First-principles data

Formula & Space group & Method & Incompressibility [GPa] \\
\hline
La2InO2 & #139 & r²SCAN & 56 \\